* orthorhombic Ga5PSb4 in No. 44, (1 0 0) surface, 4.2 Å film: HSE06 hybrid DFT theoretical bandgap 1.74 eV
* tetragonal YSc2ZrSb2 in No. 107: r2SCAN meta-GGA theoretical bandgap 0.00 eV